Computed values

Task: estimate the G0W0 with spin-orbit coupling result for In<sub>7</sub>P<sub>8</sub>Tl (F-43m, cubic).
Answer: computed band gap 1.05 eV

Task: estimate the HSE06 result for orthorhombic F<sub>4</sub>GdK.
Answer: computed band gap 9.42 eV

Task: estimate the r2SCAN+rVV10 result for Ca2BiI (C2/c).
Answer: bulk modulus 29 GPa

Task: estimate the HSE06 result for NaTl2SbTe3 (P213).
Answer: computed least direct gap 1.29 eV

Task: estimate the r2SCAN result for C (Immm).
Answer: electronic permittivity by r2SCAN 5.26
As measured, C (phase not stated) has an electronic permittivity of 5.7 (optical dielectric constant).

Task: estimate the r2SCAN result for AlCa<sub>4</sub>Ga<sub>7</sub>O<sub>16</sub> (P2<sub>1</sub>, monoclinic).
Answer: binding energy of a hydrogen-like donor 61.46 meV, orbital radius of a hydrogen-like donor 10.6 Å and static permittivity that screens a point charge 11.2

Task: estimate the r2SCAN result for the (131) surface of TaW3Ir4Pt4 (C2/m).
Answer: surface energy 2.50 J/m2

Task: estimate the r2SCAN+U result for the point defect Va<sub>V</sub><sup>×</sup> in Al<sub>2</sub>O<sub>4</sub>V (Imma, orthorhombic) (at the V-rich extreme).
Answer: formation energy 0.54 eV

Task: estimate the HSE06 result for SrCu16Be7Ge7SiSe32 (P-42m).
Answer: volume 21.0 Å³/atom

Task: estimate the the study of a defect (r2SCAN, along one configuration coordinate) result for the point defect As<sub>Se</sub> in ordered BeSe<sub>0.75</sub>S<sub>0.25</sub> (I-42m, tetragonal).
Answer: defect's Huang-Rhys factor 7.4 and room-temperature width of the acceptor's emission band 0.43 eV

Task: estimate the r2SCAN result for the lanthanum yttrium actinium nitride LaY10AcN12 (P4mm).
Answer: magnetic moment 0.00 μB/atom

Q: What does r2SCAN+D4 give for GeLiSSe (C2/m, monoclinic)?
A: The shear modulus is 11 GPa and the Young's modulus is 29 GPa.

Task: estimate the LAK result for Be<sub>4</sub>CaMg<sub>3</sub>P<sub>16</sub>Si<sub>8</sub> (P1, triclinic).
Answer: volume 19.4 Å³/atom

Q: What does r2SCAN give for Ba<sub>2</sub>LiSn (Pnma, orthorhombic)?
A: The largest atomic moment is 0.06 μB, the magnetisation is 0.00 T, the size of the spin polarisation at Fermi level is 0.00 % and the lead of parallel spins over the best other order is -36 meV per magnetic atom.

Q: What does r2SCAN give for Co<sub>6</sub>GaLu<sub>4</sub>Ni (R-3m, rhombohedral)?
A: The density is 10.78 g/cm³, the cohesive energy is 4.73 eV/atom and the states at Fermi level is 0.583 per eV per atom.

Q: What does r2SCAN+rVV10 give for Ba5Ca3Te8 (R-3m)?
A: The shear modulus is 21 GPa and the Young's modulus is 52 GPa.

Task: estimate the HSE06 result for Cs3TeF (Pm-3m).
Answer: computed least direct gap 3.16 eV and computed band gap with spin-orbit coupling 2.92 eV

Task: estimate the r2SCAN result for a (1 1 0)-oriented surface of CuO<sub>8</sub>ScW<sub>2</sub> (C2/c, monoclinic).
Answer: surface energy 0.67 J/m2

Q: What does r2SCAN+rVV10 give for thorium monoselenide (ThSe) (I4<sub>1</sub>md, tetragonal)?
A: The density is 9.55 g/cm³, the energy above competing phases is 127 meV/atom, the cohesive energy is 6.15 eV/atom and the states at Fermi level is 0.53 per eV per atom.
In experiments on ThSe (NaCl type, Fm-3m), the density is 10.18 g/cm³ (X-ray density, X-ray diffraction).

Q: What does HSEsol give for N<sub>4</sub>TiZn<sub>2</sub>Zr (P1, triclinic)?
A: The computed least direct gap is 2.86 eV, the computed band gap with spin-orbit coupling is 2.59 eV, the density is 6.04 g/cm³ and the energy above competing phases is 29 meV/atom.

Task: estimate the r2SCAN result for NiPt<sub>3</sub>Ru<sub>3</sub> (Pnma, orthorhombic).
Answer: formation energy -0.01 eV/atom

Q: What does PBE0 give for Lu2Mg3O6 (C2/m)?
A: The formation energy is -3.07 eV/atom.

Q: What does PBEsol give for YbNiIn2 (Cmcm)?
A: The density is 9.46 g/cm³ and the states at Fermi level is 1.00 per eV per atom.

Task: estimate the r2SCAN+rVV10 result for Bi<sub>17</sub>GdSSe<sub>18</sub>Te<sub>17</sub> (Cm, monoclinic).
Answer: formation energy -0.35 eV/atom